Computed values

Task: estimate the DFT (PBE) result for orthorhombic titanium niobium sulfide (TiNbS₄) (space group Cmmm).
Answer: mean atomic volume 20.2 A^3/atom